Calculated properties

We ran rev-vdW-DF2 on r²SCAN+rVV10 geometries on the reaction Si-O + H2 → Si-H + H-O of one molecule with one Si-O bond in bond-switching model of amorphous SiO2 at normal density (one site chosen for a low-lying TS, d(Si–O) = 1.64 Å, ∠Si–O–Si = 129°, 4 O on the attacked Si, 2 Si on the leaving O) (remark: the same calculation in r2SCAN+rVV10 missed its lab check on reaction energies; the glass is a bond-switching model) and found that its energy of the product minus that of the free molecule plus the empty glass is 1.15 eV.

We ran optB88-vdW//rev-vdW-DF2 on the reaction Ni(Me-amd)* → Ni* + Me-amd* on Si-terminated NiSi2(111) precovered with 5.2 Cl per nm² (1.15 nm² cell, Me-amd: N,N'-dimethylacetamidinate) (remark: this method puts whole depositions too far uphill) and found that its reaction energy with each species adsorbed separately is -0.07 eV.